When ordered Ga₀.₉₃₇₅Al₀.₀₆₂₅O₂H (No. 3) is calculated with DFT (r2SCAN), the ΔHf is -1.74 eV per atom.